Simulation summary

PBE gives Pt2GeSi (P21/m) an avg. distance from Pt to its 10 NNs of 2.742 Å.
PBEsol gives TiPd2PtSi3Ge (Pm) an avg. distance from Pt to its 10 NNs of 2.712 Å and an avg. distance from Pd to its 10 NNs of 2.718 Å.
PBEsol predicts that PdPtGeSi (Pmn21) has an avg. distance from Pt to its 10 NNs of 2.695 Å.
PBE predicts that Pt8GeSi7 (Pm) has an avg. distance from Pt to its 10 NNs of 2.709 Å.